Calculated properties

| Compound | Symmetry | Theory | Result | expt. |
|---|---|---|---|---|
| CrB-type nickel monoboride | - | r2SCAN0 | lattice parameter a 2.855 Å; b-axis length 7.292 Å; lattice parameter c 2.963 Å | a = 2.93 Å (oC8, on the paper's own axes) |
| cubic triiron aluminide | Fm-3m | LAK | lattice parameter a 5.914 Å | a = 5.792 Å (BiF3 type (D03)) |